Computed values

H-Si(100) (2×1, singly terminated dimer atoms) relative to a-SiO₂ at a surface OH coverage of 4.1 nm⁻², initial uptake of MoOF4 with no inhibitor, precursor at 10 Pa | transition-state theory on HSE06-D3(BJ)//r2SCAN+rVV10 (no better than guessing on published processes) (remark: r2SCAN+rVV10 missed its lab check on sticking probabilities; first steps on ideal surfaces, not a film's selectivity; one patch of a glass that a learned potential made; the limits are for a further step that takes 1 s or no time; the slab has a lower form; this approach missed its lab check on selectivity; uptake on H-terminated Si is rough) | lower bound on log10 of the uptake rate on hydrogen-terminated silicon relative to SiO₂ at 250 °C -11.0 | lower bound on log10 of the uptake rate on hydrogen-terminated silicon relative to SiO₂ at 400 °C -8.4 | lower bound on log10 of the uptake rate on hydrogen-terminated silicon relative to SiO₂ at 550 °C -6.6 | upper bound on log₁₀[r_uptake(H-terminated Si)/r_uptake(SiO₂)] at T = 250 °C -9.0 | upper bound on log₁₀[r_uptake(H-terminated Si)/r_uptake(SiO₂)] at T = 400 °C -7.0 | upper bound on log₁₀[r_uptake(H-terminated Si)/r_uptake(SiO₂)] at T = 550 °C -5.5